Computed values

r²SCAN gives an O atom (bonded to 2 In and 1 Ga; 2.85 Å from the defect) at an O vacancy holding two H (charge +2; as one H on metal and a hydroxyl; the missing O was bonded to 1 In, 1 Ga and 1 Zn; nearest metals Ga at 1.8 Å, In at 2.4 Å, Zn at 2.5 Å, Zn at 3.0 Å and Ga at 3.6 Å) in InGaZnO<sub>4</sub> in the amorphous phase (remark: not checked against measurements; a learned potential made the glass; without the cell's charged background, about 0.2 eV higher per unit of positive charge; with the core hole its sign may differ) an initial-state O 1s core-level binding energy shift relative to the O average in the defect-free film of 0.42 eV and an O 1s BE shift (initial state only, same atom, defective minus pristine) of 0.00 eV.
r²SCAN predicts that an O atom (bonded to 1 In and 2 Ga; 3.66 Å from the defect) at interstitial H (charge +1; as a hydroxyl; nearest metals Zn at 2.4 Å, Zn at 2.5 Å, Ga at 2.6 Å, Zn at 2.7 Å and In at 2.7 Å) in amorphous mixed oxide of indium, gallium and zinc in the atomic proportions 1:3:2 (remark: not checked against measurements; a learned potential made the glass; without the cell's charged background, about 0.2 eV higher per unit of positive charge; with the core hole its sign may differ) has an initial-state O 1s core-level binding energy shift relative to the O average in the defect-free film of -0.37 eV and an O 1s BE shift (initial state only, same atom, defective minus pristine) of 0.03 eV.
r²SCAN gives an O atom (bonded to 3 Zn; 1.79 Å from the defect) at interstitial H (charge -1; as a hydroxyl; nearest metals Ga at 2.4 Å, Zn at 2.5 Å, Zn at 2.5 Å, Zn at 2.6 Å and Zn at 3.0 Å) in amorphous Ga-Zn oxide (Ga:Zn = 1:5) (remark: not checked against measurements; a learned potential made the glass; it may ionize in a larger cell; metals trap two of the electrons, and in HSE06 such forms are almost never as stable as charge +1; includes a lasting rearrangement of the glass; without the cell's charged background, about 0.2 eV higher per unit of positive charge; with the core hole its sign may differ) an initial-state O 1s core-level binding energy shift relative to the O average in the defect-free film of -0.17 eV and an O 1s BE shift (initial state only, same atom, defective minus pristine) of 0.34 eV.
r²SCAN predicts that an O atom (bonded to 1 In and 2 Ga; 3.15 Å from the defect) at interstitial H (charge +1; as a hydroxyl; nearest metals Ga at 2.4 Å, In at 2.7 Å, In at 2.8 Å, Ga at 3.1 Å and Ga at 3.3 Å) in amorphous InGaO_x (In/Ga = 1/1) (remark: not checked against measurements; a learned potential made the glass; without the cell's charged background, about 0.2 eV higher per unit of positive charge; with the core hole its sign may differ) has an initial-state O 1s core-level binding energy shift relative to the O average in the defect-free film of 0.21 eV and an O 1s BE shift (initial state only, same atom, defective minus pristine) of 0.32 eV.
r²SCAN gives an O atom (bonded to 3 In and 1 Ga; 3.37 Å from the defect) at interstitial H (charge -1; as a hydroxyl; nearest metals In at 2.4 Å, Zn at 2.6 Å, In at 2.8 Å, In at 2.8 Å and In at 3.1 Å) in amorphous In-Ga-Zn oxide (In:Ga:Zn = 4:1:1) (remark: not checked against measurements; a learned potential made the glass; metals trap two of the electrons, and in HSE06 such forms are almost never as stable as charge +1; includes a lasting rearrangement of the glass; without the cell's charged background, about 0.2 eV higher per unit of positive charge; with the core hole its sign may differ) an initial-state O 1s core-level binding energy shift relative to the O average in the defect-free film of -0.28 eV and an O 1s BE shift (initial state only, same atom, defective minus pristine) of 0.02 eV.
r²SCAN predicts that an O atom (neighbours Zn at 1.90 Å (which has 3 O), Zn at 1.96 Å (4 O), Zn at 1.97 Å (4 O), Zn at 2.00 Å (4 O); 2.68 Å from the defect) at an O vacancy (charge +2; the missing O was bonded to 1 In and 2 Zn; nearest metals In at 2.1 Å, Zn at 2.3 Å, Zn at 3.0 Å, Ga at 3.3 Å and Zn at 3.4 Å) in amorphous mixed oxide of indium, gallium and zinc in the atomic proportions 1:3:6 (remark: not checked against measurements; a learned potential made the glass; without the cell's charged background, about 0.2 eV higher per unit of positive charge; with the core hole its sign may differ) has an initial-state O 1s core-level binding energy shift relative to the O average in the defect-free film of 0.56 eV and an O 1s BE shift (initial state only, same atom, defective minus pristine) of 0.92 eV.
r²SCAN predicts that an O atom (of a hydroxyl; neighbours Zn at 2.02 Å (which has 4 O), Zn at 2.05 Å (4 O), In at 2.30 Å (6 O); H at 0.993 Å; 0.99 Å from the defect) at interstitial H (charge +1; as a hydroxyl; nearest metals Zn at 2.3 Å, Zn at 2.4 Å, In at 2.7 Å, In at 2.8 Å and Ga at 2.9 Å) in amorphous mixed oxide of indium, gallium and zinc in the atomic proportions 4:2:3 (remark: not checked against measurements; a learned potential made the glass; the structure isn't a minimum in HSE06; includes a lasting rearrangement of the glass; without the cell's charged background, about 0.2 eV higher per unit of positive charge; with the core hole its sign may differ) has an initial-state O 1s core-level binding energy shift relative to the O average in the defect-free film of 0.85 eV and an O 1s BE shift (initial state only, same atom, defective minus pristine) of 0.82 eV.
r²SCAN predicts that an O atom (bonded to 1 In and 3 Zn; 2.85 Å from the defect) at an O vacancy holding one H (charge -1; as H on metal; the missing O was bonded to 2 In and 1 Ga; nearest metals Ga at 1.5 Å, In at 1.7 Å, In at 2.3 Å, Ga at 3.8 Å and In at 3.9 Å) in amorphous mixed oxide of indium, gallium and zinc in the atomic proportions 2:1:1 (remark: not checked against measurements; a learned potential made the glass; metals trap two of the electrons, and in HSE06 such forms are almost never as stable as charge +1; without the cell's charged background, about 0.2 eV higher per unit of positive charge; with the core hole its sign may differ) has an initial-state O 1s core-level binding energy shift relative to the O average in the defect-free film of -0.24 eV and an O 1s BE shift (initial state only, same atom, defective minus pristine) of -0.21 eV.
r²SCAN gives an O atom (bonded to 1 In and 3 Zn; 2.66 Å from the defect) at an O vacancy (charge 0; the missing O was bonded to 1 In and 3 Zn; nearest metals Zn at 1.5 Å, Zn at 1.7 Å, Zn at 1.8 Å, In at 2.3 Å and Zn at 3.3 Å) in amorphous mixed oxide of indium, gallium and zinc in the atomic proportions 1:1:4 (remark: not checked against measurements; a learned potential made the glass; with the core hole its sign may differ) an initial-state O 1s core-level binding energy shift relative to the O average in the defect-free film of 0.20 eV and an O 1s BE shift (initial state only, same atom, defective minus pristine) of 0.26 eV.
PBEsol on HSE06 geometries gives the model's only O atom bonded to one H and one Si in the amorphous SiO2 in a stack of SiO<sub>2</sub>/Si(001) (remark: atoms' shifts narrowly missed their lab check; one small model of the interface) an initial-state XPS shift of the O 1s line relative to its mean position within the amorphous SiO<sub>2</sub> of -0.42 eV.
r²SCAN gives an O atom (bonded to 3 In; to 4 In without the defect; 3.90 Å from the defect) at an O vacancy holding one H (charge -1; as H on metal; the missing O was bonded to 2 In and 1 Ga; nearest metals Ga at 2.0 Å, In at 2.7 Å, In at 3.0 Å, In at 3.1 Å and In at 3.4 Å) in amorphous mixed oxide of indium, gallium and zinc in the atomic proportions 10:1:1 (remark: not checked against measurements; a learned potential made the glass; it may ionize in a larger cell; metals trap two of the electrons, and in HSE06 such forms are almost never as stable as charge +1; includes a lasting rearrangement of the glass; without the cell's charged background, about 0.2 eV higher per unit of positive charge; with the core hole its sign may differ) an initial-state O 1s core-level binding energy shift relative to the O average in the defect-free film of -0.46 eV and an O 1s BE shift (initial state only, same atom, defective minus pristine) of -0.06 eV.